DFT results

We ran r2SCAN meta-GGA on the (001) surface of BaLaPd4GeSi3 [P4/nmm] (another cut) and found that its specific surface energy is 0.85 J m⁻².
We ran r2SCAN meta-GGA on a (10-2) slab of Sn4CuNi2CoLi4 [P21/m] and found that its specific surface energy is 0.79 J m⁻².
When a (10-14) slab of TiAlLaSrO6 [R3] is calculated with r2SCAN meta-GGA, the specific surface energy is 1.44 J m⁻².
When the (01-15) surface of NaCdAs7O18 [R3m] is calculated with r2SCAN+rVV10 (remark: may be polar), the specific surface energy is 1.01 J m⁻².
When a (001) slab of Zn3BeCa2P4 [P21/m] is calculated with r2SCAN meta-GGA, the specific surface energy is 0.58 J m⁻².
When a (01-11) slab of ZnBaS2 [P3121] is calculated with r2SCAN meta-GGA (remark: perhaps lowered by a distortion), the specific surface energy is 0.55 J m⁻².
When a (0001) slab of CuNi5Ge3 [P63/mcm] (spin polarization neglected) is calculated with r2SCAN meta-GGA (remark: perhaps lowered by a distortion), the specific surface energy is 1.30 J m⁻².
When a (01-11) slab of InTl3Ca2N [P3m1] is calculated with r2SCAN+rVV10, the specific surface energy is 0.62 J m⁻².
We ran r2SCAN meta-GGA on a (111) slab of Hg2PtPd [Cmcm] and found that its specific surface energy is 0.80 J m⁻².
We ran r2SCAN+rVV10 on the (01-12) surface of CdSn2As2 [R-3m] and found that its specific surface energy is 0.62 J m⁻².
When a (103) slab of GaNb3Si5 [Cmcm] is calculated with r2SCAN meta-GGA, the specific surface energy is 1.47 J m⁻².
We ran r2SCAN+rVV10 on a (001) slab of CdF2·2H2O [C2221] and found that its specific surface energy is 0.51 J m⁻².
We ran r2SCAN meta-GGA on a (001) slab of Ga5ZnZr2 [I4/mmm] and found that its specific surface energy is 1.25 J m⁻².
We ran r2SCAN meta-GGA on a (111) slab of ZnIrTaMg [F-43m] (remark: may be polar) and found that its specific surface energy is 2.05 J m⁻².
When the (111) surface of Ba2MgMoO6 [Fm-3m] is calculated with r2SCAN+rVV10, the specific surface energy is 1.43 J m⁻².
When a (110) slab of W3Y2O12 [P213] is calculated with r2SCAN meta-GGA (remark: perhaps lowered by a distortion), the specific surface energy is 0.68 J m⁻².
We ran r2SCAN meta-GGA on the (10-11) surface of Ta36AuSi17C18 [P-6m2] and found that its specific surface energy is 2.37 J m⁻².
We ran r2SCAN meta-GGA on a (111) slab of Al2FeMn [I4/mmm] and found that its specific surface energy is 1.88 J m⁻².
When a (110) slab of NiMo4C2 [I4/mmm] (spin polarization neglected) is calculated with r2SCAN meta-GGA, the specific surface energy is 1.81 J m⁻².
We ran r2SCAN meta-GGA on a (01-11) slab of Cu2CaSe2 [P-3m1] and found that its specific surface energy is 0.28 J m⁻².
We ran r2SCAN+rVV10 on a (01-12) slab of AgBa2Li2AsTe2 [P-3m1] and found that its specific surface energy is 0.63 J m⁻².
When a (110) slab of Hg3AgPd4 [P4/mmm] is calculated with r2SCAN meta-GGA, the specific surface energy is 1.02 J m⁻².
We ran r2SCAN+U+rVV10 on a (116) slab of Cu2O [Ima2] (remark: may be polar) and found that its specific surface energy is 1.01 J m⁻².
We ran r2SCAN meta-GGA on the (001) surface of VW [Cmmm] and found that its specific surface energy is 3.15 J m⁻².